DFT results

an adatom of F on free-standing monolayer 1T-SnSe2 by r2SCAN+rVV10 (remark: the same atoms are lower as another defect; not checked against measurements) → formation energy of the neutral defect relative to gas-phase F₂ -1.21 eV
amorphous SiO₂ with a methylated surface, used as a model of SiOCH, having 2.8 Si-CH₃ and 1.4 OH per square nanometer, reaction OH* + imidazole → N2C3H3* + H2O, 1.45 nm² supercell by r2SCAN+rVV10 (remark: one patch of a glass that a learned potential made; the slab may have a lower form) → Bader partial charge on the reacting Si atom in the transition-state structure 3.34 e, Bader partial charge on the reacting O atom in the transition-state structure -1.35 e, Bader partial charge on the reacting N atom in the transition-state structure -1.45 e, Bader partial charge on the reacting H atom in the transition-state structure 0.61 e
Ru(0001) with a terrace F coverage of 1.0 nm⁻², etch step *RuF3 + *F → RuF4(g) (the Ru is an adatom, and takes F from the terrace), 1.01 nm² surface cell by r2SCAN+rVV10 (remark: not checked against measurements; a structure isn't fully relaxed) → reaction energy to the adsorbed products, before desorption 0.50 eV, ΔEr to the lowest-energy adsorbed product found 0.38 eV
180° domain wall on the (100) plane in tetragonal PbTiO₃, with a and b clamped to SrTiO3 by r2SCAN+rVV10 (remark: not checked against measurements) → domain wall formation energy per unit area 177.4 mJ/m², ΔE‡ for a one-step displacement of the whole domain wall, per wall area 83.3 mJ/m², polarization jump across the domain wall 180.6 μC cm⁻², expansion across the domain wall -1 pm, largest Bloch-like polar displacement in the wall 0.250 Å
polar Pca2₁ HfO₂ containing La on 6.25% of cation sites together with compensating O-site vacancies on 1.56% of O sites, zero external stress, random alloy modelled by one Hf₃₀La₂O₆₃ SQS by r2SCAN+rVV10 → mean Bader charge on La atoms 2.14 e, mean Bader charge on Hf atoms 2.73 e, mean Bader charge on O atoms -1.36 e
loss of one F atom from adsorbed SiH₃F to the surface, forming SiH₃* and F*, on Si-terminated TaSi₂(101̄2) by harmonic transition-state theory on r2SCAN+rVV10//rev-vdW-DF2 (remark: the same calculation in rev-vdW-DF2 missed its lab check on barriers) → log10 k_fwd (s⁻¹) at 200 °C 7.0, log10 k_fwd (s⁻¹) at 300 °C 8.0, log10 k_fwd (s⁻¹) at 400 °C 8.7, log10 of the reverse reaction rate per site in s⁻¹ at unit coverages and 300 °C 7.8, log10 of the reactive sticking coefficient at 300 °C -0.1
gaseous Pd(allyl)F⁺, doublet, cation of: (allyl)fluoropalladium by ωB97X-D3(BJ) → zero-point energy 2.006 eV
Ti₅Si₃ [P6₃/mcm], V_Ti–O complex, lowest in energy of the symmetry-distinct Ti sites, O–Ti coordination number 5 by r2SCAN+rVV10 on rescaled r2SCAN geometries (remark: not checked against measurements; includes the vacancy's move to another kind of site; a site further from the vacancy may bind it more) → binding energy of interstitial oxygen to the vacancy excluding ZPE (positive for attraction) -0.66 eV, O–vacancy binding energy (relative to interstitial O, positive for attraction, with r2SCAN ZPE correction) -0.66 eV
gas-phase dissociative electron attachment e⁻ + PdCl2(PMe3) → PdCl2⁻ + PMe3 by PBE0-D3(BJ)//ωB97X-D3(BJ) (remark: not checked against measurements) → thermochemical threshold Eth(0 K) -0.84 eV
non-crystalline In-Zn oxide of metal composition In:Zn = 5:1, O atom (bonded to 3 In; 3.50 Å from the defect) at an O vacancy holding one H (charge +1; as H on metal; the missing O was bonded to 3 In and 1 Zn; nearest metals In at 2.0 Å, Zn at 2.5 Å, In at 2.6 Å, In at 2.8 Å and In at 3.0 Å) by HSE06 on r2SCAN geometries (remark: such values missed their lab check; a learned potential made the glass) → nuclear quadrupole coupling constant C_Q of ¹⁷O 4.16 MHz
a-InGaZnO (In:Ga:Zn = 4:1:1), O atom (bonded to 3 In; to 3 In and 1 Ga without the defect; 2.80 Å from the defect) at an O vacancy (charge 0; the missing O was bonded to 1 In and 2 Ga; nearest metals Ga at 1.4 Å, In at 1.9 Å, Ga at 2.0 Å, In at 3.5 Å and In at 3.6 Å) by HSE06 on r2SCAN geometries (remark: such values missed their lab check; a learned potential made the glass) → nuclear quadrupole coupling constant C_Q of ¹⁷O 3.35 MHz
amorphous InGaZnO4 (cooled at 270 K/ps), Zn atom (bonded to 4 O at 1.90 to 2.04 Å), defect-free, quenched sample 5 by HSE06 on r2SCAN geometries (remark: such values missed their lab check; a learned potential made the glass) → ⁶⁷Zn quadrupole coupling C_Q (eQV_zz/h) 17.7 MHz
Cu [Fm3̄m], substitutional-interstitial Ti-H pair (Ti on the Cu site), supercell of 108 sites, pair distance 1.96 Å, 4 shared host neighbours, H with 5 neighbouring Cu by PBEsol on rescaled r2SCAN geometries (remark: not checked against measurements) → binding energy Eb (positive values indicate an attractive interaction) 0.092 eV
cleavage of the Si–N bond by aqueous HF₂⁻ in the Si(OH)₃-NHSi(CH₃)₃ cluster model of SiCN, explicit solvation by 3 further H2O, 1 mol dm⁻³ etchant, by an associative mechanism by PBE0-D3(BJ)/SMD//B3LYP-D4 (remark: this method missed its lab check; ωB97M-V's Si-N barriers are far below those from measured etch rates) → effective activation Gibbs energy at 25 °C (maximum rise above the lowest preceding minimum, reactants included) 49.2 kJ mol⁻¹, log10 k (Eyring, per bond, k in s⁻¹, 25 °C, 1 M etchant) 4.2
amorphous Si₂N₂O functionalized with NH₂ at 1.7/nm², OH at 3.4/nm² and NH at 3.4/nm², Si2H6 adsorbed, 1.18 nm² supercell by transition-state theory on HSE06-D3(BJ)//r2SCAN+rVV10 (remark: not checked against measurements; one patch of a glass that a learned potential made; the slab has a lower form) → Ea(molecular desorption, 250 °C) in the Arrhenius rate law 0.47 eV, log10 of the rate coefficient for molecular desorption in s⁻¹ at 150 °C 10.0, log10 of the rate coefficient for molecular desorption in s⁻¹ at 250 °C 11.1, log10 of the rate coefficient for molecular desorption in s⁻¹ at 350 °C 11.8, log10 of the rate coefficient for molecular desorption in s⁻¹ at 450 °C 12.3
AlN(0001) with 3 OH + 1 H₂O per four top-layer Al atoms, one on each, etch step *Al + *OH + HF(g) + NH3(g) → *Al-F + H2O(g) + NH3(g) (HF turning OH into H2O, with NH3 as the proton's relay), 1.00 nm² surface cell by r2SCAN+rVV10 (remark: other bonds change too; the polar slab has an unscreened field; the saddle covers only a later part of the step; the surface is metastable, as it has a lower form) → Δμz per cell (TS − initial surface, z pointing out of the surface) 0.30 e Å
4H-SiC, substitutional Sn impurity at the C site, 4H phase, neutral defects on hexagonal C sites, average over crystal directions by PBEsol (partly with r2SCAN force constants) + T-matrix and Boltzmann transport (remark: the same calculation in r2SCAN missed its lab check; from a small supercell, whose images affect the defect strongly) → κ_lat(300 K) at a defect concentration of 1×10¹⁷ cm⁻³ 419 W/(m K), κL at 300 K with 1 × 10¹⁸ defects/cm³ 383 W/(m K), phononic thermal conductivity at 300 K with 1 × 10¹⁹ defects per cubic centimetre 288 W/(m K), lattice heat conductivity for 1 × 10²⁰ defects per cubic centimetre at 300 K 137 W/(m K)
hydroxylated α-Al₂O₃(0001) slab carrying 15.3 bridging OH groups per square nanometer of surface, surface O atom (bonded to H and 2 Al, and to In of the adsorbate; donating 2 H bonds to O; 0.1 Å above the adsorbate-free surface's top heavy atom) beside the adsorbed product of the step O-H* + InMe3 → O-InMe2* + CH4, θ = 0.73 nm⁻² by r2SCAN+rVV10 (remark: the product may have lower forms) → O–H bond length 0.98 Å, shortest O–Al bond length 1.86 Å, O-Al bond length (max) 2.05 Å, length of the O-In bond to the adsorbed species 2.28 Å, shortest H···O distance as hydrogen-bond donor 2.08 Å
MoI₂* dissociation to MoI* + I* on O/Mo(110) with 6.2 O atoms/nm², surface cell area 1.12 nm² by harmonic transition-state theory on RPBE//rev-vdW-DF2 (remark: the layer rearranges into a higher form than its reference, and a lower one may exist) → log10 k_fwd (s⁻¹) at 200 °C 7.9, log10 k_fwd (s⁻¹) at 300 °C 8.7, log10 k_fwd (s⁻¹) at 400 °C 9.3, log10 of the reverse reaction rate per site in s⁻¹ at unit coverages and 300 °C 12.7
the reaction CH2N* → CH2* + N* on Si-terminated NiSi2(111) by rev-vdW-DF2 → TS C···N distance (bond cleavage) 2.60 Å, magnitude of the imaginary frequency at the transition state in the rigid-slab approximation 140 cm⁻¹, net atomic Bader charges summed over the adsorbate in the transition state -2.47 e, zero-point energy correction to the forward activation energy -0.10 eV
one cobalt atom on an unsupported 1T-phase SnS₂ monolayer with one sulfur vacancy on the upper side, adsorbed state for incidence from below by r2SCAN+rVV10 (remark: this method missed its lab check) → z coordinate relative to the sheet's mid-plane -1.99 Å
Ge DB backed by three O atoms near the Ge(001)/GeO₂ interface, 3.7 Å into the amorphous GeO2 from interface 2, total charge 0, reaction: Ge-H + HF → Ge-F + H2 by RPBE (remark: one path at one site in one model; not checked against measurements) → activation energy of the forward reaction 1.77 eV, reverse activation energy 1.90 eV, EFS − EIS -0.13 eV
vanadium on W's site in free-standing monolayer WSSe (Janus 2H) by r2SCAN+rVV10 + SOC (remark: depends on the cell's size; a carrier spreads over the cell; such values missed their lab check) → (+/0) CTL above the VBM -0.32 eV, (+/0) CTL below the CBM 1.90 eV, ε(+1/0) − E_vac -5.74 eV
isolated Ru⁰–Os⁰ atom pair, lowest-energy spin-unrestricted solution found by scalar-relativistic r2SCAN → S² expectation value at an internuclear distance of 0.4 Å 2.50, S² expectation value at an internuclear distance of 0.45 Å 6.01, S² expectation value at an internuclear distance of 0.5 Å 6.01, S² expectation value at an internuclear distance of 0.6 Å 12, S² expectation value at an internuclear distance of 0.7 Å 12, S² expectation value at an internuclear distance of 0.8 Å 6.32